PBEsol on HSE06 geometries predicts that a pair made of a substitutional Sc impurity at the Hf site and a substitutional Ti impurity at the Hf site (ScHf–TiHf) in ferroelectric orthorhombic hafnium dioxide (charge 0, spin 1/2, about C1 symmetry, nucleus: Ti with 7 O at 1.98 to 2.28 Å, part of the defect, 2.03 Å from the atom with the most spin) (remark: a lower, rearranged state exists; the electron may be partly the host's own) has a Voronoi atomic spin population ρ of -0.030 electrons.
PBEsol on HSE06 geometries gives a pair made of a substitutional C impurity at the O site and a K interstitial defect (C_{O}–K_{i}) in alpha-quartz silicon dioxide (charge 0, spin 1/2, about C1 symmetry, nucleus: Si with 3 O at 1.61 to 1.65 Å and 1 C at 1.84 Å, part of the defect, 1.84 Å from the atom with the most spin) a Voronoi atomic spin population ρ of 0.023 electrons.
DD-PBE0 on HSE06 geometries gives Ga on Si's site in 3C-SiC [F-43m] (3C polytype, charge 0, spin 1/2, about C3v symmetry, nucleus: Si with 4 C at 1.86 to 1.90 Å, 1.86 Å from the atom with the most spin, mean of 3 alike) a Voronoi atomic spin population ρ of 0.004 electrons.
HSE06 predicts that a Ca interstitial defect (Ca_{i}) in elemental silicon (charge 0, spin 1, about C3v symmetry, nucleus: Si with 4 Si at 2.33 to 2.49 Å and 1 Ca at 2.82 Å, 2.82 Å from the atom with the most spin, mean of 3 alike) (remark: probably depends on the cell's size) has a Voronoi atomic spin population ρ of 0.071 electrons, a N_p↑ − N_p↓ in the atom's PAW sphere of 0.016 electrons and a d contribution to the site's PAW-sphere spin magnetisation of 0.002 electrons.
HSE06 gives Fe at a substitutional site (FeGe) in germanium (at the measured lattice, charge -2, spin 2, about D2d symmetry, nucleus: Ge with 4 Ge at 2.43 to 2.45 Å, 6.17 Å from the atom with the most spin, mean of 4 alike) a Voronoi atomic spin population ρ of 0.007 electrons, a local s-channel spin population (PAW-sphere projection) of 0.002 electrons and a N_p↑ − N_p↓ in the atom's PAW sphere of 0.002 electrons.
HSE06 gives a pair made of a substitutional Mn impurity at the Ga site and a substitutional Sc impurity at the Ga site (MnGa–ScGa) in gallium(III) nitride (charge +2, spin 1, about Cs symmetry, nucleus: Sc with 4 N at 2.04 to 2.14 Å, part of the defect, 3.18 Å from the atom with the most spin) a Voronoi atomic spin population ρ of 0.009 electrons, a local s-channel spin population (PAW-sphere projection) of 0.002 electrons, a N_p↑ − N_p↓ in the atom's PAW sphere of 0.001 electrons and a d contribution to the site's PAW-sphere spin magnetisation of 0.008 electrons.
HSE06 predicts that a substitutional Cr impurity at the La site (CrLa) in hexagonal lanthanum(III) oxide [#164] (charge 0, spin 3/2, about Cs symmetry, nucleus: La with 7 O at 2.36 to 2.80 Å, 3.97 Å from the atom with the most spin, mean of 2 alike) has a Voronoi atomic spin population ρ of 0.005 electrons, a d contribution to the site's PAW-sphere spin magnetisation of 0.003 electrons and a N_f↑ − N_f↓ in the atom's PAW sphere of 0.001 electrons.
r2SCAN on HSE06 geometries gives a pair made of Mg at a substitutional site and Sn at a substitutional site (MgC–SnC) in cubic diamond (carbon) (charge +1, spin 1/2, about Cs symmetry, nucleus: C with 4 C at 1.53 to 1.54 Å, 2.37 Å from the atom with the most spin, mean of 2 alike) a Voronoi atomic spin population ρ of 0.016 electrons.
r2SCAN on HSE06 geometries gives a substitutional Mo impurity at the Zr site (MoZr) in monoclinic zirconium oxide (charge 0, spin 1, about C1 symmetry, nucleus: Zr with 7 O at 2.05 to 2.28 Å, 3.43 Å from the atom with the most spin) a Voronoi atomic spin population ρ of 0.007 electrons.
HSE06 gives a pair made of a substitutional Si impurity at the Hf site and a substitutional W impurity at the Hf site (SiHf–WHf) in ordered Hf0.5Zr0.5O2 [#7] (polar orthorhombic phase, Hf and Zr in alternate (001) planes, charge -1, spin 3/2, about C1 symmetry, nucleus: Zr with 7 O at 2.05 to 2.28 Å, 3.42 Å from the atom with the most spin) a Voronoi atomic spin population ρ of 0.013 electrons, a local s-channel spin population (PAW-sphere projection) of 0.003 electrons and a d contribution to the site's PAW-sphere spin magnetisation of 0.009 electrons.
r2SCAN on HSE06 geometries gives Ge on Al's site next to S on N's site in wurtzite AlN [P63mc] (charge -1, spin 1/2, about Cs symmetry, nucleus: Al with 4 N at 1.86 to 1.91 Å, 4.79 Å from the atom with the most spin, mean of 3 alike) a Voronoi atomic spin population ρ of 0.005 electrons.
HSE06 predicts that a substitutional vanadium impurity at the Hf site in hafnium orthosilicate [#141] (charge -2, spin 3/2, about C2v symmetry, nucleus: Hf with 8 O at 2.06 to 2.31 Å, 3.44 Å from the atom with the most spin, mean of 2 alike) has a Voronoi atomic spin population ρ of 0.003 electrons and a d contribution to the site's PAW-sphere spin magnetisation of 0.003 electrons.
HSE06 gives a pair made of a substitutional Nb impurity at the Sn site and a substitutional Zn impurity at the Sn site (NbSn–ZnSn) in rutile stannic oxide [#136] (charge 0, spin 1/2, about Cs symmetry, nucleus: Sn with 6 O at 2.00 to 2.17 Å, 2.17 Å from the atom with the most spin) a Voronoi atomic spin population ρ of -0.006 electrons, a local s-channel spin population (PAW-sphere projection) of -0.003 electrons, a N_p↑ − N_p↓ in the atom's PAW sphere of -0.007 electrons, a d contribution to the site's PAW-sphere spin magnetisation of -0.003 electrons and a N_f↑ − N_f↓ in the atom's PAW sphere of 0.001 electrons.
DD-PBE0 on HSE06 geometries predicts that a substitutional Y impurity at the Si site (YSi) in zincblende Si0.5Ge0.5 [#216] (an ordered alloy, charge 0, spin 1/2, about Cs symmetry, nucleus: Si with 4 Ge at 2.37 to 2.42 Å, 2.37 Å from the atom with the most spin, mean of 2 alike) (remark: sensitive to the k-mesh) has a Voronoi atomic spin population ρ of 0.019 electrons.
DD-PBE0 on HSE06 geometries predicts that Bi on Y's site in cubic Y2O3 [Ia-3] (charge -3, spin 1/2, on the Y site with 6 O at a mean 2.28 Å, about C1 symmetry, nucleus: Y with 6 O at 2.13 to 2.48 Å, 3.28 Å from the atom with the most spin) (remark: this charge is never the stable one) has a Voronoi atomic spin population ρ of 0.083 electrons.